Calculated properties

According to SevenNet-l3i5+D3(BJ) (machine-learned potential), SrSbSe2F (P4/nmm) (-1.2% biaxial strain in the (001) plane) has an energy relative to the unstrained structure of 2.562 meV/atom and a mean biaxial stress (tension positive) of -1.472 GPa.
At the r²SCAN+D3(BJ) level, Se₃W (#221) (remark: doubtful) shows a mean Fermi speed of 5.709 10⁵ m/s.
In the lab, MnSe (P63/mmc) shows a = 3.87, c = 6.3 Å (NiAs type, powder, 4.2 K, neutron diffraction). In the lab, MnSe (cubic, Fm-3m) shows a density of 5.45 g/cm³ (298 K). At the DFT-PBEsol level, MnSe (#194) shows a lattice constant a of 3.679 Å, a c-axis length of 6.046 Å, a theoretical density of 6.274 g/cm³, a mean nearest-neighbour distance of 2.607 Å, a minimum first-shell distance around Se of 2.607 Å and a longest Se bond length in the first coordination shell of 2.607 Å.
According to MACE-MPA-0 (machine-learned potential), FeGe₂NiO₆ (#148) (remark: not the ground state) has an elastic stiffness coefficient c44 of 15.68 GPa.
At the DFT-PBEsol level, scheelite-type INaO₄ (#88) shows a softest optical mode frequency at q = 0 (negative if unstable) of 86.36 1/cm.
According to DFT-PBEsol, AlAs₆In₆P (#8) (+1% (010) biaxial strain) has a volume of 27.3 Å3/atom.
According to PBEsol+D3, KS (#189) has a me* of 0.51 m0.
At the DFT (LDA) level, Fe₂MnNi₂Pd₃ (#47) (remark: not the ground state) shows a theoretical density of 10.42 g/cm³, a mean nearest-neighbour distance of 2.518 Å, a lattice constant a of 3.583 Å, a lattice constant b of 3.697 Å, a c-axis length of 7.259 Å and an average nearest-neighbor distance at the 12-coordinate Mn site of 2.538 Å.
At the DFT (LDA) level, CoCu (#166) (uniaxially strained by -1.5% along [112̄0]) shows a calculated band gap Eg of 0.00 eV.
At the PBE+U level, FFeO₃S (#14) shows a formation energy of -1.85 eV atom⁻¹.
At the LDA+U level, CdMn₄O₈Zn (#22) shows a highest spin moment of any atom of 3.793 Bohr magnetons.
According to PET-MAD-S 1.6 (machine-learned potential), CdS₃Se₂Zn₄ (#160) (remark: without LO-TO splitting) has an ω_max(Γ) of 333 1/cm.